Calculated properties

At the r2SCAN+U level, CrSi2O5 in C2/m shows a density of 2.60 g/cm³ and an energy relative to competing phases of 65 meV/atom.

At the r2SCAN+rVV10 level, potassium cuprate(III) in No. 47 shows a heat of formation of -1.17 eV atom⁻¹.